Computed values

compound; space group; functional; remark; E_f [eV per atom]
BaIrSnGe; P4/nmm; OFR2; doubtful: it includes the strain energy of another functional's geometry; -0.58
Ba2Rh; P-3m1; r2SCAN; -; -0.19
TiCoNiCu; P4mm; PET-OMat-S (machine-learned potential); -; -0.24
CsRb3Br4F4; Amm2; r2SCAN; -; -2.02